Computed values

- alpha-Al2O3 (R-3c), C on Al's site next to a vacancy of Al, charge +1, spin 3/2, about C1 symmetry, nucleus: Al with 6 O at 1.83 to 1.98 Å, 1.87 Å from the atom with the most spin: DFT-HSE06 (remark: a state with opposed spins is lower; the ground state is unsure) ²⁷Al quadrupolar coupling constant -2.80 MHz, EFG asymmetry parameter η 0.39, Voronoi atomic spin population ρ -0.008 electrons, s contribution to the site's PAW-sphere spin magnetisation -0.003 electrons, p contribution to the site's PAW-sphere spin magnetisation -0.005 electrons, d-orbital spin population in the atom's PAW sphere -0.001 electrons
- AlN, antisite Al on the N sublattice, charge 0, spin 1, about C3v symmetry, nucleus: Al with 3 N at 1.90 Å and 1 Al at 2.29 Å, 2.29 Å from the atom with the most spin: DD-PBE0 on HSE06 geometries ²⁷Al quadrupolar coupling constant -0.13 MHz, Voronoi atomic spin population ρ -0.008 electrons